Simulation summary

[r²SCAN] BaPd3AsP [Cmcm]: reflectivity (450 nm) = 36 %, reflectivity (550 nm) = 42 %, reflectivity (633 nm) = 42 %, reflectivity (650 nm) = 42 %
[r²SCAN] Y5Ag4In [P4/mmm, No. 123]: reflectivity (450 nm) = 39 %, reflectivity (550 nm) = 45 %, reflectivity (633 nm) = 51 %, reflectivity (650 nm) = 52 %
[r2SCAN+rVV10] Y4RhTe2S [P2/m]: reflectivity (450 nm) = 35 %, reflectivity (550 nm) = 33 %, reflectivity (633 nm) = 29 %, reflectivity (650 nm) = 28 %
[r²SCAN] CaScNi2Si4 [Amm2]: reflectivity (450 nm) = 47 %, reflectivity (550 nm) = 46 %, reflectivity (633 nm) = 44 %, reflectivity (650 nm) = 43 %
[r²SCAN] Y6BiP3Se2 [C2/m, No. 12]: reflectivity (450 nm) = 31 %, reflectivity (550 nm) = 27 %, reflectivity (633 nm) = 26 %, reflectivity (650 nm) = 26 %
[r²SCAN] LaIr2Si2N [I4/mmm, No. 139]: reflectivity (450 nm) = 34 %, reflectivity (550 nm) = 34 %, reflectivity (633 nm) = 34 %, reflectivity (650 nm) = 34 %
[r²SCAN] Cr2MnCo [Pmmm, No. 47]: reflectivity (450 nm) = 56 %, reflectivity (550 nm) = 53 %, reflectivity (633 nm) = 53 %, reflectivity (650 nm) = 53 %
[r²SCAN] Ca2InSn3 [Cmmm, No. 65]: reflectivity (450 nm) = 67 %, reflectivity (550 nm) = 72 %, reflectivity (633 nm) = 71 %, reflectivity (650 nm) = 71 %
[r²SCAN] YRh2Ge2 [I4/mmm, No. 139]: reflectivity (450 nm) = 44 %, reflectivity (550 nm) = 49 %, reflectivity (633 nm) = 53 %, reflectivity (650 nm) = 54 %
[r²SCAN] Y2AgAu3 [P4mm]: reflectivity (450 nm) = 48 %, reflectivity (550 nm) = 48 %, reflectivity (633 nm) = 57 %, reflectivity (650 nm) = 58 %
[r²SCAN] BaMo2H8 [Cm]: reflectivity (450 nm) = 32 %, reflectivity (550 nm) = 29 %, reflectivity (633 nm) = 31 %, reflectivity (650 nm) = 32 %
[r²SCAN] NpAm4O10 [I4/mmm]: reflectivity (450 nm) = 11 %, reflectivity (550 nm) = 8 %, reflectivity (633 nm) = 8 %, reflectivity (650 nm) = 13 %
[r²SCAN] Au2SbSe [R-3m, No. 166]: reflectivity (450 nm) = 64 %, reflectivity (550 nm) = 68 %, reflectivity (633 nm) = 68 %, reflectivity (650 nm) = 69 %
[r²SCAN] PdCu5Au6 [Immm, No. 71]: reflectivity (450 nm) = 51 %, reflectivity (550 nm) = 62 %, reflectivity (633 nm) = 66 %, reflectivity (650 nm) = 68 %
[r²SCAN] Ba2PdGa3 [Fmmm]: reflectivity (450 nm) = 37 %, reflectivity (550 nm) = 64 %, reflectivity (633 nm) = 66 %, reflectivity (650 nm) = 66 %
[r²SCAN] La3PdPt2In3 [P-62m, No. 189]: reflectivity (450 nm) = 42 %, reflectivity (550 nm) = 51 %, reflectivity (633 nm) = 57 %, reflectivity (650 nm) = 57 %
[r2SCAN+rVV10] TaNiSe3 [Ama2, No. 40]: reflectivity (450 nm) = 35 %, reflectivity (550 nm) = 37 %, reflectivity (633 nm) = 39 %, reflectivity (650 nm) = 39 %
[r²SCAN] WMn5 [F-43m, No. 216]: reflectivity (450 nm) = 60 %, reflectivity (550 nm) = 63 %, reflectivity (633 nm) = 64 %, reflectivity (650 nm) = 64 %
[r²SCAN] CrFeRh2 [I-4m2]: reflectivity (450 nm) = 64 %, reflectivity (550 nm) = 61 %, reflectivity (633 nm) = 65 %, reflectivity (650 nm) = 65 %
[r2SCAN+rVV10] Y3In3TiSe8 [R-3m, No. 166]: reflectivity (450 nm) = 32 %, reflectivity (550 nm) = 27 %, reflectivity (633 nm) = 25 %, reflectivity (650 nm) = 25 %
[r²SCAN] La2IrPd3Ge4 [P-4m2, No. 115]: reflectivity (450 nm) = 44 %, reflectivity (550 nm) = 46 %, reflectivity (633 nm) = 55 %, reflectivity (650 nm) = 55 %
[r²SCAN] MgZn2-type KPb2: reflectivity (450 nm) = 57 %, reflectivity (550 nm) = 67 %, reflectivity (633 nm) = 69 %, reflectivity (650 nm) = 70 %
[r2SCAN+rVV10] Ca4SnBi2 [C2/m, No. 12]: reflectivity (450 nm) = 45 %, reflectivity (550 nm) = 43 %, reflectivity (633 nm) = 47 %, reflectivity (650 nm) = 48 %
[r²SCAN] PuNi3-type GdFe3 [R-3m]: reflectivity (450 nm) = 51 %, reflectivity (550 nm) = 54 %, reflectivity (633 nm) = 57 %, reflectivity (650 nm) = 57 %